crystal; symmetry; functional; result
Sc7Zr2; No. 63; r²SCAN; "minimum Zr–Zr interatomic distance 3.11 Å; NN Sc–Zr separation 3.15 Å; minimum Sc–Sc interatomic distance 3.17 Å"
As4V5; No. 87; r²SCAN; "unscreened plasma frequency 1.89 eV; square root of the mean-square Fermi velocity 2.08 ×10⁵ m/s; product of electrical resistivity ρ and carrier mean free path λ 31.5 ×10⁻¹⁶ Ω m²; minimum plasma energy ħω_p 1.45 eV; highest plasma frequency ωp in any direction 2.55 eV; resistivity × MFP along the best axis 19.1 ×10⁻¹⁶ Ω m²"
Cs2Po2Pt; No. 71; r²SCAN+rVV10; electron effective mass m* 0.53 m0
LaPd3Ga2; P6/mmm; r²SCAN; "electron occupation of the 5d subshell per lanthanum atom 2.0; centroid of the occupied La 5d PDOS (EF = 0) -2.87 eV; electron occupation of the 4f subshell per lanthanum atom 0.2; centroid of the occupied La 4f PDOS (EF = 0) -2.28 eV; electron occupation of the 4d subshell per palladium atom 9.2; centroid of the occupied Pd 4d PDOS (EF = 0) -3.67 eV"
sodium tetrahydroxyzincate; No. 14; r²SCAN; "dE_g/dP 79.7 meV/GPa; calculated change in band gap per unit volumetric strain -2.75 eV; calculated change in the smallest direct energy gap per unit volumetric strain -2.76 eV; bulk modulus −V(∂P/∂V) 34.5 GPa"
FLa2NSe; No. 12; r²SCAN; "effective hole mass parallel to b 0.91 m0; hole effective mass mh* at 17° from the (001) normal 7.4 m0"
Mg3Sn2Sr; No. 12; r²SCAN; density of states at the Fermi energy 0.33 per eV per atom
C10H12Cl4MnN2; No. 2; r²SCAN+rVV10; "effective density of states for holes at T = 300 K 6.4e+20 cm⁻³; energy separation to the next valence band of the same spin 0.02 eV; energy spacing ΔE between the α- and β-spin valence-band tops 1.41 eV"
C29H32N4O4; No. 82; r²SCAN+rVV10; "electric field gradient Vzz at O 17.7 ×10²¹ V/m²; ηQ(O) 0.85; O quadrupolar coupling magnitude 10.9 MHz; position of the highest-frequency peak in the oxygen NQR spectrum 2.96 MHz; electric field gradient Vzz at N -8.67 ×10²¹ V/m²; ηQ(N) 0.27"
Ba2Ag2Br; R-3m; r²SCAN+rVV10; "minimum Ag–Ag interatomic distance 2.73 Å; NN Ba–Ag separation 3.45 Å; NN Ba–Br separation 3.50 Å"
queitite (O15Pb4SSi3Zn2); -; r²SCAN; "bulk modulus divided by modulus of rigidity 2.02; longitudinal sound velocity vL 3.85 km/s; transverse sound velocity 2.10 km/s; average sound velocity 2.34 km/s; Debye temp. 287 K; minimum lattice thermal conductivity 0.76 W m-1 K-1"
SbTe2Y3; No. 164; r²SCAN+rVV10; cell volume per atom 29.2 Å^3/atom